[rev-vdW-DF2] interstitial O in the subsurface of ferromagnetic Co(0001), 4.2 O/nm² adlayer (2 per cell), weakest-bound atom placed in its most stable position at most 2.15 Å beneath the surface, all others adsorbed: z(O) − z(top atoms of clean surface) = -0.69 Å, minimum O–Co interatomic distance = 1.79 Å, nearest-neighbor O–O distance between this atom and the rest of the layer = 3.59 Å, partial charge on O from Bader analysis = -1.06 e, net change in the slab magnetic moment = -0.7 μ_B